{"formula": "o-HfO2", "sg": "Pca2_1", "case": "Ta_{Hf}, spin-1 center in the -1 charge state, symmetry close to C1", "xc": "PBEsol on HSE06 geometries", "remark": "the electron may be partly the host's own", "spin population summed over all Hf atoms [electrons]": 0.31, "spin population summed over all O atoms [electrons]": 0.56, "spin population summed over all Ta atoms [electrons]": 1.13}